Formula  Symmetry  System  Theory  Result
Ca2LaAu2  P4/mbm  (101) surface, 7.6 Å film  r²SCAN+SOC  electronic DOS in a window of about ±0.2 eV centered on the Fermi energy 0.838 states/eV per atom
InNb4C2Se  P-6m2  (11-20) surface plane, 4.8-Å-thick slab  PBEsol  electronic DOS in a window of about ±0.2 eV centered on the Fermi energy 0.644 states/eV per atom
Pb2Lu  I4/mmm  (101) surface plane, 7.3-Å-thick slab  r²SCAN+rVV10+SOC  electronic DOS in a window of about ±0.2 eV centered on the Fermi energy 0.722 states/eV per atom
LaScVAsO8  I-4m2  -  PBEsol  CBM effective mass 1.85 m0